Compound	System	Method	Remark	Result
α-cristobalite SiO2(101) with 4.9 single silanols per nm²	band of the bend of OH bonded to Hf and Si (mixed with the bend of OH bonded to Si; one mode per cell) at the reacting site after the step Hf-O-H* + AlMe3 → Hf-O-AlMe2* + CH4 (earlier: HfCl4 binds at O-H and loses Cl as HCl, then H2O replaces the grafted group's Cl with OH, releasing HCl (three times)), 1.6 nm² cell	DFT (PBEsol)	such values missed their lab check in r2SCAN+rVV10; the product may have lower forms	ν̃_harm 1294 1/cm
cubic AsGa	C<sub>As</sub>–S<sub>As</sub>, charge 0, Cs symmetry, local vibrational mode: the 2nd highest of 3	HSE06 at r2SCAN's lattice	-	harmonic frequency calculated in the 64-atom host supercell with one k-point 585 1/cm
O/Ru(0001) at θ = 1/4 ML, hcp hollow sites, (2×2)	band of the in-plane vibration of H bonded to three Ru (the higher in wavenumber of 2 such; one mode per cell) at the reacting site after the step MeOH → OMe* + H* (MeOH dissociates at a bond to H), cell area 1.0 nm²	DFT (PBEsol)	such values missed their lab check in r2SCAN+rVV10; the product may have lower forms	ν̃_harm 876 1/cm